Computed values

crystal & case & theory & remark & result \\
\hline
BuSH adsorbed on TiN(111), with a full layer of O in the places of the next N & adsorbed without dissociation, 1.08/nm² & r2SCAN+rVV10 & an idealized termination & minimum S-Ti distance between adsorbate S and surface Ti 2.68 angstrom \\
MeSH adsorbed on hydroxylated anatase TiO2(001), with 4.7 terminal OH per nm² & adsorbed without dissociation, 0.78/nm² & r2SCAN+rVV10 & the real surface's reconstruction is left out & minimum S-Ti distance between adsorbate S and surface Ti 2.71 angstrom; largest change in S-C bond length on adsorption -0.004 angstrom; largest change in S-H bond length on adsorption 0.003 angstrom; largest change in C-H bond length on adsorption 0.000 angstrom \\
H$_2$S adsorbed on bare TiSi$_2$(001), Strukturbericht type C54 & adsorbed without dissociation, 0.64/nm² & r2SCAN+rVV10 & the thin slab distorts; the surface is metastable, as it has a lower form; at best metastable, as a reacted form is lower in r2SCAN+rVV10 & minimum S-Ti distance between adsorbate S and surface Ti 2.60 angstrom; largest change in S-H bond length on adsorption 0.009 angstrom \\